{"compound": "ordered Ta0.5Nb0.5As0.5P0.5", "space_group": "Imm2, orthorhombic", "system": "(010) surface plane, slab thickness = 6.9 Å", "method": "DFT-PBE", "surface energy [J/m^2]": 2.41}
{"compound": "Al2NP", "space_group": "P3m1", "system": "(11-20) surface, 7.0 Å film", "method": "PET-OMAD-S (machine-learned potential)", "surface energy [J/m^2]": 0.50}
{"compound": "RbAlO2", "space_group": "Pna2_1, orthorhombic", "system": "(010) surface plane, slab thickness = 11.9 Å", "method": "DFT-r2SCAN", "remark": "doubtful: it includes the strain energy of another functional's geometry", "surface energy [J/m^2]": 1.26}
{"compound": "hcp Cu", "system": "(0001) surface plane, slab thickness = 12.6 Å", "experiment": "Cu (Fm-3m): mean surface energy 1.7 J/m² (solid-vapor)", "method": "vdW-DF-cx", "remark": "doubtful: it includes the strain energy of another functional's geometry", "surface energy [J/m^2]": 1.72}
{"compound": "Hf2ZrCN2", "space_group": "I4/mmm, tetragonal", "system": "(001) surface plane, slab thickness = 20.8 Å", "method": "PBE+rVV10L", "remark": "doubtful: it includes the strain energy of another functional's geometry", "surface energy [J/m^2]": 1.61}
{"compound": "ordered Ga0.6Al0.4Sb", "space_group": "R3m, rhombohedral", "system": "(11-20) surface plane, slab thickness = 6.5 Å", "method": "DFT-PBEsol", "surface energy [J/m^2]": 0.60}
{"compound": "wurtzite BP", "space_group": "P6_3mc, hexagonal", "system": "(10-10) surface plane, slab thickness = 8.3 Å", "method": "DFT-PBE", "remark": "doubtful: it includes the strain energy of another functional's geometry", "surface energy [J/m^2]": 1.51}
{"compound": "NbVO5", "space_group": "Cm, monoclinic", "system": "(010) surface plane, slab thickness = 9.3 Å", "method": "DFT-PBE", "surface energy [J/m^2]": 0.54}
{"compound": "MgAl2", "space_group": "P-3m1, trigonal", "system": "(11-20) surface plane, slab thickness = 7.4 Å", "method": "MEAM (force field)", "surface energy [J/m^2]": 0.72}
{"compound": "Mo", "space_group": "Im-3m", "system": "(311) surface, 4.7 Å film", "experiment": "Mo (bcc, Im-3m): mean surface energy 2.2 J/m²", "method": "DFT-PBEsol", "surface energy [J/m^2]": 3.41}
{"compound": "CaGa2As2", "space_group": "R-3m, rhombohedral", "system": "(11-20) surface plane, slab thickness = 4.0 Å", "method": "DFT-PBEsol", "remark": "doubtful: it includes the strain energy of another functional's geometry", "surface energy [J/m^2]": 0.69}
{"compound": "rutile TiO2", "space_group": "P4_2/mnm, tetragonal", "system": "(110) surface plane, slab thickness = 16.2 Å", "experiment": "TiO2 (rutile, P42/mnm): mean surface energy 2.2 J/m² (surface enthalpy)", "method": "DFT (LDA)", "surface energy [J/m^2]": 0.97}
{"compound": "Ge2Sb2Te5", "space_group": "Cm, monoclinic", "system": "(010) surface plane, slab thickness = 12.0 Å", "method": "vdW-DF-cx", "remark": "doubtful: it includes the strain energy of another functional's geometry", "surface energy [J/m^2]": 0.36}
{"compound": "GaIn2NAs2", "space_group": "I-4m2, tetragonal", "system": "(100) surface plane, slab thickness = 4.0 Å", "method": "DFT-PBE", "surface energy [J/m^2]": 0.39}
{"compound": "zinc-blende InSb", "space_group": "F-43m", "system": "(110) surface, 13.8 Å film", "method": "DFT-r2SCAN", "remark": "doubtful: it includes the strain energy of another functional's geometry", "surface energy [J/m^2]": 0.44}
{"compound": "GaAl2As3", "space_group": "Immm, orthorhombic", "system": "(001) surface plane, slab thickness = 5.6 Å", "method": "SevenNet-0 (machine-learned potential)", "surface energy [J/m^2]": 0.58}
{"compound": "Ni3Sn", "space_group": "P6_3/mmc, hexagonal", "system": "(0001) surface plane, slab thickness = 10.6 Å", "method": "optB88-vdW", "remark": "doubtful: it includes the strain energy of another functional's geometry", "surface energy [J/m^2]": 1.66}
{"compound": "AgAl", "space_group": "R-3m, rhombohedral", "system": "(11-20) surface plane, slab thickness = 10.2 Å", "method": "PW91", "remark": "doubtful: it includes the strain energy of another functional's geometry", "surface energy [J/m^2]": 0.76}
{"compound": "δ′-Ti2N", "space_group": "I41/amd", "system": "(110) surface, 5.8 Å film", "method": "MACE-MPA-0 (machine-learned potential)", "surface energy [J/m^2]": 2.51}
{"compound": "ordered Cd0.5Zn0.5Te", "space_group": "P3m1, trigonal", "system": "(11-20) surface plane, slab thickness = 4.5 Å", "method": "DFT-PBE", "surface energy [J/m^2]": 0.14}
{"compound": "InAlPAs", "space_group": "R3m", "system": "(11-20) surface, 10.1 Å film", "method": "DFT-PBE", "remark": "doubtful: it includes the strain energy of another functional's geometry", "surface energy [J/m^2]": 0.55}
{"compound": "chalcopyrite CuInSe2", "space_group": "I-42d", "system": "(110) surface, 6.1 Å film", "method": "PBE+D3(BJ)", "remark": "doubtful: it includes the strain energy of another functional's geometry", "surface energy [J/m^2]": 0.55}
{"compound": "tetragonal GdC2", "system": "(110) surface plane, slab thickness = 13.0 Å", "method": "DFT-PBEsol", "remark": "not the ground state", "surface energy [J/m^2]": 0.73}
{"compound": "Sb2SeTe2", "space_group": "Cm, monoclinic", "system": "(010) surface plane, slab thickness = 8.4 Å", "method": "DFT-PBE", "surface energy [J/m^2]": 0.20}
{"compound": "Cu3Au-type TiZn3", "system": "(111) surface plane, slab thickness = 6.7 Å", "method": "optB86b-vdW", "remark": "doubtful: it includes the strain energy of another functional's geometry", "surface energy [J/m^2]": 1.71}
{"compound": "Hg2ZnTe3", "space_group": "Imm2, orthorhombic", "system": "(100) surface plane, slab thickness = 9.1 Å", "method": "TPSS", "remark": "doubtful: it includes the strain energy of another functional's geometry", "surface energy [J/m^2]": 0.11}
{"compound": "PtCuAl4", "space_group": "P4/mmm, tetragonal", "system": "(101) surface plane, slab thickness = 13.4 Å", "method": "DFT-r2SCAN", "remark": "doubtful: it includes the strain energy of another functional's geometry", "surface energy [J/m^2]": 1.34}
{"compound": "Al5P2As3", "space_group": "I-4m2", "system": "(100) surface, 5.9 Å film", "method": "DFT (LDA)", "remark": "doubtful: it includes the strain energy of another functional's geometry", "surface energy [J/m^2]": 1.02}
{"compound": "Sc2Ni2SnTe", "space_group": "R3m, rhombohedral", "system": "(11-20) surface plane, slab thickness = 8.6 Å", "method": "PET-OMat-S (machine-learned potential)", "surface energy [J/m^2]": 1.23}
{"compound": "bcc Ta", "system": "(110) surface plane, slab thickness = 7.0 Å", "experiment": "Ta (bcc, Im-3m): mean surface energy 2.9 J/m² (value for 0 K)", "method": "DFT-PBE", "surface energy [J/m^2]": 2.60}
{"compound": "InAl2P3", "space_group": "P3m1", "system": "(11-20) surface, 7.9 Å film", "method": "PET-OMAD-S+D3(BJ) (machine-learned potential)", "surface energy [J/m^2]": 1.13}
{"compound": "ordered Ta0.5Nb0.5C", "space_group": "P-6m2, hexagonal", "system": "(11-20) surface plane, slab thickness = 5.5 Å", "method": "PET-OMat-S (machine-learned potential)", "surface energy [J/m^2]": 1.86}